Si2N2O [Cmc21], antisite O on the N sublattice next to B replacing Si, most favourable atomic arrangement for each defect charge; DD-r²SCAN (remark: the pair may not be bound; not checked against measurements); (0/2-) thermodynamic transition level above the valence band edge: 6.81 eV; shift per unit pressure of the (0/-2) defect level measured from the valence band edge, E_T − E_V: 26 meV/GPa; pressure dependence of the (0/-2) level depth below E_C, d(E_C − E_T)/dP: 37 meV/GPa
wurtzite BeO [P63mc], Au replacing Be; DD-RSH-CAM (remark: spin-orbit coupling matters here, and is left out; less sure for a partly filled d or f shell; the carriers may be the host's own; a charge may not be stable; the host's gap may be too wide; this method missed its lab check); (3+/2+) thermodynamic transition level above the valence band edge: 0.55 eV; (3+/2+) thermodynamic transition level below the conduction band edge: 11.11 eV
beta-Ga2O3, K replacing Ga, at the Ga site with 4 O neighbors (average distance 1.84 Å), spin moment 4 μB in the +2 charge state and 3 μB in the +1 charge state, with the +1 charge state in a metastable structure; DD-r²SCAN (remark: the same atoms are lower as another defect; the spin is unsure); (2+/+) thermodynamic transition level above the valence band edge: 1.08 eV; (2+/+) thermodynamic transition level below the conduction band edge: 4.46 eV
zinc blende AlP [F-43m], Ba replacing Al; hybrid DFT (HSE06) (remark: not converged with the cell's size; not checked against measurements); (+/0) thermodynamic transition level above the valence band edge: 0.82 eV; (+/0) thermodynamic transition level below the conduction band edge: 1.46 eV
InAl3As4 [P-43m], Re on Al's site, an ordered alloy; hybrid DFT (HSE06) (remark: spin-orbit coupling matters here, and is left out; less sure for a partly filled d or f shell); (+/0) thermodynamic transition level above the valence band edge: 0.74 eV; (+/0) thermodynamic transition level below the conduction band edge: 1.41 eV; (0/-) thermodynamic transition level above the valence band edge: 1.77 eV; (0/-) thermodynamic transition level below the conduction band edge: 0.38 eV
GaAlSb2 [P-4m2], interstitial Ag, an ordered alloy; DD-RSH-CAM (remark: a lower state may be missing; the guest may have taken a host atom's site; spin-orbit coupling matters here, and is left out; less sure for a partly filled d or f shell; this method missed its lab check); (+/-) thermodynamic transition level above the valence band edge: 0.99 eV; (+/-) thermodynamic transition level below the conduction band edge: 0.17 eV
wurtzite AlN [P63mc], Si on Al's site next to Ti on Al's site, in its lowest form at each charge; DFT (r2SCAN) (remark: not checked against measurements); (0/-) thermodynamic transition level above the valence band edge: 4.84 eV; shift per unit pressure of the (0/-1) defect level measured from the valence band edge, E_T − E_V: 13 meV/GPa; pressure dependence of the (0/-1) level depth below E_C, d(E_C − E_T)/dP: 29 meV/GPa
rutile GeO2 [P42/mnm], Ba on Ge's site; hybrid DFT (HSE06) (remark: the host's gap may be too narrow); (0/-) thermodynamic transition level above the valence band edge: 1.19 eV; (0/-) thermodynamic transition level below the conduction band edge: 2.59 eV; (-/2-) thermodynamic transition level above the valence band edge: 1.96 eV; (-/2-) thermodynamic transition level below the conduction band edge: 1.82 eV
interstitial O in amorphous In-Ga-Zn oxide (In:Ga:Zn = 2:1:2), at a site where it rests at charge 0 as a peroxide ion, with O bonded to Ga at 1.97 Å, In at 2.24 Å, and O bonded to Zn at 1.98 Å, Zn at 2.00 Å, Zn at 2.43 Å; DFT (r2SCAN) (remark: a learned potential made the glass; not checked against measurements, and a related check on crystals missed; one site in one model; a lower form exists; includes a lasting rearrangement of the glass); (0/2-) thermodynamic transition level above the valence band edge: 0.49 eV
HfZrO4 [Pc], vacancy of O next to interstitial H, on the O site with 2 Hf + 2 Zr neighbours at a mean 2.19 Å, net spin 0 μB at charge -1 and 1 μB at charge -2, in a metastable form at charge -2; HISS (remark: this method missed its lab check); (-/2-) thermodynamic transition level above the valence band edge: 6.06 eV; (-/2-) thermodynamic transition level below the conduction band edge: 0.44 eV
an extra W atom in amorphous TiO2, mean over cells' lowest sites; HSE06 on r²SCAN geometries (remark: not checked against measurements; a learned potential made the glass; charge or spin leaves the guest in some cells; a charge between them is left out, as it didn't stay on the guest); (6+/4+) thermodynamic transition level above the valence band edge: 3.19 eV
4H-SiC, C vacancy next to Sc replacing Si, most favourable atomic arrangement for each defect charge; hybrid DFT (HSE06) (remark: not checked against measurements); (+/0) thermodynamic transition level above the valence band edge: 1.52 eV; shift per unit pressure of the (+1/0) defect level measured from the valence band edge, E_T − E_V: -1 meV/GPa; pressure dependence of the (+1/0) level depth below E_C, d(E_C − E_T)/dP: 3 meV/GPa
1T-HfS2, Er replacing Hf; DD-RSH-CAM + a hydrogenic model with r²SCAN's band mass (remark: this method missed its lab check; 4f levels left out); (0/-) thermodynamic transition level above the valence band edge: 0.03 eV; (0/-) thermodynamic transition level below the conduction band edge: 2.04 eV
oxygen interstitial defect in a-In-Zn-O, In/Zn = 1/3, site where the 0 charge state forms a peroxide anion, one O coordinated to three Zn at 1.98, 2.04 and 2.42 Å, the other to two Zn at 1.98 and 2.04 Å; DFT (r2SCAN) (remark: a learned potential made the glass; not checked against measurements, and a related check on crystals missed; one site in one model; includes a lasting rearrangement of the glass); (0/2-) thermodynamic transition level above the valence band edge: 0.53 eV
InN, Re replacing In; HSE06 + a hydrogenic model with r²SCAN's band mass (remark: an unsure finite-size correction; spin-orbit coupling matters here, and is left out; less sure for a partly filled d or f shell; this method missed its lab check); (+/0) thermodynamic transition level above the valence band edge: 0.68 eV; (+/0) thermodynamic transition level below the conduction band edge: 0.00 eV
an adatom of Ni on free-standing monolayer 1T-SnS2; r²SCAN+rVV10 (remark: the adatom has sunk in, nearly as a split interstitial; such values missed their lab check); (+/0) thermodynamic transition level above the valence band edge: 0.88 eV; (+/0) thermodynamic transition level below the conduction band edge: 1.08 eV; CTL (+1/0) w.r.t. vacuum: -6.24 eV
tetragonal BaTiO3, Mn interstitial defect; DD-RSH-CAM (remark: the perfect host is probably unstable at 0 K; a lower state may be missing; less sure for a partly filled d or f shell; this method missed its lab check); (3+/2+) thermodynamic transition level above the valence band edge: 3.13 eV; (3+/2+) thermodynamic transition level below the conduction band edge: 1.18 eV; (2+/+) thermodynamic transition level above the valence band edge: 3.66 eV; (2+/+) thermodynamic transition level below the conduction band edge: 0.66 eV
Cu2O [Pn-3m], H interstitial defect; r²SCAN with HSE06 band edges (remark: spin-orbit coupling matters here, and is left out); (+/0) thermodynamic transition level above the valence band edge: 0.89 eV; (+/0) thermodynamic transition level below the conduction band edge: 1.15 eV
cubic La2O3 [Ia-3], In on La's site, on the 8a site with 6 O neighbours at a mean 2.45 Å; r²SCAN with HSE06 band edges + a polaron self-interaction correction (remark: r2SCAN misplaces the host's 4f levels; a charge may not be stable; the host's gap may be too narrow; the carriers probably lie mostly on the host's atoms); (+/0) thermodynamic transition level above the valence band edge: 0.75 eV; (+/0) thermodynamic transition level below the conduction band edge: 4.18 eV
Al7BN8 [Cm], Ta on Al's site, an ordered alloy, on the 4b site with 4 N neighbours at a mean 1.90 Å; DD-RSH-CAM (remark: spin-orbit coupling matters here, and is left out; less sure for a partly filled d or f shell; a charge may not be stable; the carriers may be the host's own); (2-/3-) thermodynamic transition level above the valence band edge: 5.64 eV; (2-/3-) thermodynamic transition level below the conduction band edge: 0.26 eV
monoclinic ZrO2, As replacing O, at the O site with 4 Zr neighbors (average distance 2.21 Å), spin moment 0 μB in the +3 charge state and 1 μB in the +2 charge state, with the +2 charge state in a metastable structure; hybrid DFT (HSE06) (remark: it has rearranged away from the named sites; one charge is never the lowest (negative U)); (3+/2+) thermodynamic transition level above the valence band edge: 4.42 eV; (3+/2+) thermodynamic transition level below the conduction band edge: 0.87 eV
OH on Se's site in free-standing monolayer SnSe (puckered); r²SCAN+rVV10 (remark: one charge is never the lowest in HSE06 (negative U); such values missed their lab check); (+/0) thermodynamic transition level above the valence band edge: 0.96 eV; (+/0) thermodynamic transition level below the conduction band edge: 0.43 eV; CTL (+1/0) w.r.t. vacuum: -3.69 eV; (0/-) thermodynamic transition level above the valence band edge: 0.78 eV; (0/-) thermodynamic transition level below the conduction band edge: 0.60 eV; CTL (0/-1) w.r.t. vacuum: -3.87 eV
stibnite Sb2S3, Mo interstitial defect; DD-RSH-CAM (remark: a lower state may be missing; less sure for a partly filled d or f shell; a charge may not be stable; an unsure finite-size correction; this method missed its lab check); (6+/5+) thermodynamic transition level above the valence band edge: 0.24 eV; (6+/5+) thermodynamic transition level below the conduction band edge: 1.58 eV
ferroelectric LiTaO3, Se replacing O; r²SCAN with HSE06 band edges (remark: the host's gap is unsure); (4+/2+) thermodynamic transition level above the valence band edge: 2.29 eV; (4+/2+) thermodynamic transition level below the conduction band edge: 3.15 eV; (2+/0) thermodynamic transition level above the valence band edge: 2.85 eV; (2+/0) thermodynamic transition level below the conduction band edge: 2.59 eV